First-principles data

a GeSnC₂(11-20) slab in R3m (6.8 Å thick film) was studied in PBEsol (remark: doubtful: it includes the strain energy of another functional's geometry), where its surface energy per unit area equals 0.96 J/m².

Within PBEsol, a SrAlGe(11-20) slab in P-6m2 (6.4 Å thick film) is found to have a surface energy per unit area of 0.94 J/m².

Within MACE-MPA-0 (machine-learned potential), a NbAlN₂(11-20) slab in P-3m1 (5.8 Å thick film) is found to have a surface energy per unit area of 1.90 J/m².

Within r2SCAN+D3(BJ), a cubic boron arsenide(110) slab in F-43m (5.1 Å thick film) (remark: doubtful: it includes the strain energy of another functional's geometry) is found to have a surface energy per unit area of 1.86 J/m².

a theta-aluminum oxide(100) slab (17.4 Å thick film) was studied in WC (remark: doubtful: it includes the strain energy of another functional's geometry), where its surface energy per unit area equals 0.99 J/m². In the lab, Al2O3 (phase not stated) shows a mean surface energy of 0.905 J/m² (polycrystal).

The (11-20) surface of Si4C in R3m (3.5 Å film) was studied in PBEsol, where its surface energy per unit area equals 0.76 J/m².

Within PET-MAD-S 1.6 (machine-learned potential), the (010) surface of orthorhombic NiGe in Pnma (5.2 Å film) is found to have a surface energy per unit area of 1.55 J/m².

The (001) face of stishovite (silicon dioxide) in P4₂/mnm (9.4 Å thick film) was studied in BKS (force field), where its surface energy per unit area equals 4.34 J/m². When SiO2 (phase not stated) is measured, the mean surface energy is 0.307 J/m² (silica).

a pyrite-type palladium diselenide(010) slab (6.3 Å thick film) was studied in PBE (remark: doubtful: it includes the strain energy of another functional's geometry), where its surface energy per unit area equals 0.08 J/m².

a CSi₂(10-10) slab in P-3m1 (8.3 Å thick film) was studied in PBEsol, where its surface energy per unit area equals 1.39 J/m².

a hexagonal gadolinia(0001) slab (6.0 Å thick film) was studied in WC (remark: doubtful: it includes the strain energy of another functional's geometry), where its surface energy per unit area equals 0.91 J/m².

Within PW91, a WMo₂Si₆(001) slab in C222 (6.6 Å thick film) (remark: doubtful: it includes the strain energy of another functional's geometry) is found to have a surface energy per unit area of 1.93 J/m².

a TaNbSb₂(010) slab in Imm2 (3.7 Å thick film) was studied in PBE (remark: doubtful: it includes the strain energy of another functional's geometry), where its surface energy per unit area equals 1.22 J/m².

an YSc₂In₃N₆(100) slab in C2/m (13.9 Å thick film) was studied in PBEsol, where its surface energy per unit area equals 1.19 J/m².

a B1 lead(II) selenide(001) slab (12.4 Å thick film) was studied in optB88-vdW, where its surface energy per unit area equals 0.33 J/m².

a NbAsP(100) slab in C2/m (12.1 Å thick film) was studied in LDA (remark: doubtful: it includes the strain energy of another functional's geometry), where its surface energy per unit area equals 1.80 J/m².